First-principles data

compound; symmetry; case; method; remark; result
L12 Cu3Pd; Pm-3m, #221; Sn at the Pd position (SnPd), 1 in every 8 substituted; r²SCAN+SOC; -; density of states within about 0.4 eV of the Fermi energy 0.274 states/eV per atom
TcBr3; Pmmn; W substituting for Tc, 12.5% W; LDA; -; density of states within about 0.4 eV of the Fermi energy 0.858 states/eV per atom
B4Fe; P6_3/mmc, #194; O at the B position (OB) (7-fold site), 1 in every 32 substituted; HSE06; doubtful; "total spin moment per cell 17.32 Bohr magnetons; maximum atom-resolved spin moment 2.605 Bohr magnetons"
Al2Ni3Pd6Pt5; C2, #5; -; r2SCAN; -; cell volume per atom 14 A^3/atom
GeNi3PdSi; P3m1, #156; (11-20) surface plane, d_slab = 7.9 Å; HSEsol; -; density of states within about 0.2 eV of the Fermi energy 0.409 states/eV per atom
Ba2Ru2AsPF2; Imma; -; vdW-DF-C09; doubtful: it includes the strain energy of another functional's geometry; mixing energy relative to BaRuPF and BaRuAsF in the P4/nmm structure -0.687 meV/atom
RuTi2W; P4/mmm, #123; -; PBEsol; without LO-TO splitting; ω_max(Γ) 334 cm^-1
AsPd2Se; P2_1/c, #14; -; PBEsol; without LO-TO splitting; ω_max(Γ) 219 cm^-1
HfZr2TiN4; P4mm; Mo substituting for Zr (site 1 of 2), 1 in 8; PBEsol; -; density of states within about 0.4 eV of the Fermi energy 0.361 states/eV per atom
GaIn3SSe3; Pm, #6; sheet, 1 monolayer; r²SCAN+D3(BJ); -; average electron effective mass 0.20 mₑ
Ag7Co9; P3m1, #156; Ru at the Co position (RuCo) (site 2 of 9), 3.7% Ru-doped; PBEsol; -; "lattice constant a 2.660 angstrom; unit-cell edge length c 34.82 angstrom; average of the 12 shortest interatomic distances from the doping site 2.715 angstrom; per-atom volume change ΔV/V_0 0.182 %"
S2SeTe2Zn5; Cm, #8; (0 1 0) surface plane, d_slab = 6.0 Å; HSE06; -; conduction band minimum below the vacuum level 3.2 eV
B2 CoFe; Pm-3m; W substituting for Co, 1 in 16; LDA; doubtful: it includes the strain energy of another functional's geometry; energy of substitution 0.6 eV
NRhTi2; R-3m, #166; -; r2SCAN; -; "lattice constant a 2.940 angstrom; unit-cell edge length c 19.72 angstrom"
barite-type BF4K; -; (1 0 0) surface plane, d_slab = 8.6 Å; HSE06; -; conduction band minimum below the vacuum level 0.7 eV
Cu4SSe5Si2; Cm, #8; -; r2SCAN; -; cell volume per atom 20 A^3/atom